rev-vdW-DF2 gives cyclo[CH2CH2CH2CHCHCH] adsorbed on Si-terminated tetragonal MoSi2(112) a sum of net atomic Bader charges over the adsorbate of -1.63 e, a ΔΦ (after minus before adsorption) at one adsorbate per 1.24 nm² of -0.42 eV and a highest adsorbate normal-mode frequency (harmonic approximation) of 2961 1/cm.
r2SCAN+rVV10 predicts that SF6 on clean NiAl(110) (coverage 1.08 per nm², intact) (remark: at best metastable, as a reacted form is lower in r2SCAN+rVV10) has an adsorbate charge state from Bader charge analysis (net charge, electron gain negative) of -0.05 e and a Δφ upon adsorption of -0.08 eV.